Simulation summary

- Rb2MnBr4 (No. 139): r2SCAN+U+rVV10 magnetic moment per atom 0.00 μ_B/atom
- Cs2KYBr6 (Fm-3m): r2SCAN+rVV10 magnetic moment per atom 0.00 μ_B/atom
- Na2NiOsO6 (No. 14): PBE+U magnetic moment per atom 0.00 μ_B/atom
- GdPd2Cd (No. 225): r2SCAN magnetic moment per atom 0.00 μ_B/atom